First-principles data

* Sm3OsO7 (Cmcm): r2SCAN effective mass of electrons 1.50 m_e
* FeAsP (Pmn2_1): r2SCAN V_zz at the Fe nucleus 10.2 ×10²¹ V/m², (V_xx − V_yy)/V_zz at the Fe site 0.96, V_zz at the As nucleus -18.3 ×10²¹ V/m², (V_xx − V_yy)/V_zz at the As site 0.83, abs(C_Q) for As 137 MHz, highest ν_NQR(As) 76.0 MHz
* YSc3Rh4 (R-3m): r2SCAN L* value 73, a* (CIELAB colour) 6, CIELAB b* 20, CIELAB chroma C* 21
* Ni14PtZn (Amm2): r2SCAN local magnetic moment on Pt 0.22 μ_B, local magnetic moment on Zn -0.03 μ_B
* BiRhS2 (P3m1): r²SCAN+rVV10 V_zz at the Bi nucleus 49.5 ×10²¹ V/m², (V_xx − V_yy)/V_zz at the Bi site 0.00, abs(C_Q) for Bi 505 MHz, highest ν_NQR(Bi) 84.2 MHz, V_zz at the Rh nucleus 4.71 ×10²¹ V/m², (V_xx − V_yy)/V_zz at the Rh site 0.00
* Zn2NI (Pnma): r2SCAN bulk modulus K 64 GPa
* Cu2NiPS4 (I-4): r²SCAN+SOC nickel orbital moment m_orb for the [1 0.52 0] spin direction 0.046 μ_B, m_orb(Ni) for M ∥ c 0.046 μ_B
* RhPd2Sb6 (P-31m): r2SCAN plasma frequency ω_p 3.80 eV, RMS Fermi velocity 5.86 ×10⁵ m/s, λ × ρ_0 20.6 ×10⁻¹⁶ Ω m², minimum plasma frequency 3.63 eV, maximum plasma frequency 4.11 eV, ρ × λ (best axis) 17.6 ×10⁻¹⁶ Ω m²
* ZrSeS2 (P2_1/m): r²SCAN+rVV10 44 component of the elastic stiffness tensor in Voigt notation 19.0 GPa, 55 component of the elastic stiffness tensor in Voigt notation 10.7 GPa, 66 component of the elastic stiffness tensor in Voigt notation 32.8 GPa, 15 component of the elastic stiffness tensor in Voigt notation 0.1 GPa, 25 component of the elastic stiffness tensor in Voigt notation 1.0 GPa, 35 component of the elastic stiffness tensor in Voigt notation 2.6 GPa
* V4W4Mo5 (C2/m): r2SCAN absorptive part of the interband relative permittivity at 0.5 eV 57, absorptive part of the interband relative permittivity at 0.75 eV 42, absorptive part of the interband relative permittivity at 1 eV 40, absorptive part of the interband relative permittivity at 1.25 eV 38, absorptive part of the interband relative permittivity at 1.5 eV 32, absorptive part of the interband relative permittivity at 2 eV 26
* Pt8InAl2 (C2/m): r2SCAN hyperbolic bandwidth 0.00 eV, avg. Im ε_inter for λ from 800 to 2500 nm 46
* Ni2PtS6 (C2/m): r²SCAN+rVV10 convex hull distance ΔE_hull 97 meV per atom, cohesive energy E_c 4.18 eV/atom, volumetric mass density 5.16 g/cc, DFT+SOC formation energy -0.359 eV/atom
* Ag2SnTe2S (Cmc2_1): r²SCAN+rVV10 bulk modulus K 46 GPa
* HfNi15Si4 (P4/mmm): r2SCAN Hf 5d partial density of states at the Fermi level per eV per Hf atom 0.090, Ni 3d partial density of states at the Fermi level per eV per Ni atom 0.55, Si 3p partial density of states at the Fermi level per eV per Si atom 0.12
* C23H22O5 (P1): r²SCAN+rVV10 effective mass of electrons 6.50 m_e
* PtZn6Ga12 (R-3): r2SCAN absorptive part of the interband relative permittivity at 3 eV 13, absorptive part of the interband relative permittivity at 5 eV 3.9
* La2YO3 (P-3m1): r2SCAN bulk modulus K 135 GPa
* Ce5Mg41 (I4/m): r2SCAN worst-axis resistivity scaling figure of merit ρ_0 × λ 47.5 ×10⁻¹⁶ Ω m², transport spin polarization P_t -6 %
* Zr2CP (P6_3/mmc): r2SCAN Zr 4d partial density of states at the Fermi level per eV per Zr atom 0.66, C 2p partial density of states at the Fermi level per eV per C atom 0.11, P 3p partial density of states at the Fermi level per eV per P atom 0.19
* FeNi2Al4 (R-3m): r2SCAN d_NN(Ni–Al) 2.42 angstrom, d_NN(Fe–Al) 2.51 angstrom
* strontium triarsenide (SrAs3) (C2/m): r²SCAN+rVV10 modulus of rigidity (G) 27.0 GPa, Young modulus 67.7 GPa, Poisson's coefficient ν 0.25, volumetric mass density 5.19 g/cc, modulus of hydrostatic compression 45.3 GPa, universal anisotropy index A^U 1.2
* ordered HfPdCuIn0.5Ga0.5 (P-4m2): r2SCAN cell volume per atom 16.1 Å^3/atom
* AuSn2Bi (Cmcm): r²SCAN+rVV10 mean Bader basin volume V_Bader of Au 24.5 Å^3, mean Bader basin volume V_Bader of Sn 24.7 Å^3, mean Bader basin volume V_Bader of Bi 36.1 Å^3
* Th5GeSb4 (I4/m): r²SCAN+rVV10 bare Drude plasma energy 4.04 eV, minimum principal-axis bare plasma energy ħω_p,min 3.90 eV, lowest-energy plasmon 1.22 eV, transparency window width above the plasmon energy 0.00 eV, total solar absorptance of an opaque surface 57 %, luminous transmittance of a 10 nm thick film 41 %